DFT results

non-crystalline TiO₂ with 4.1 surface OH groups per square nanometer, (1,3-cyclohexadiene)(p-cymene)ruthenium adsorbed, 1.46 nm² cell
functional: r²SCAN+rVV10
remark: one patch of a glass that a learned potential made
closest approach of the molecule's Ru to any surface H atom: 2.53 Å
sum of the Bader net atomic charges over the adsorbed molecule: 0.10 e

β-Si₃N₄(0001) with 6.0 OH/nm² and 6.0 NH/nm², bis(ethylcyclopentadienyl)ruthenium adsorbed, 1.50 nm² cell
functional: r²SCAN+rVV10
remark: the slab has a lower form
closest approach of the molecule's Ru to any surface H atom: 2.57 Å
sum of the Bader net atomic charges over the adsorbed molecule: 0.07 e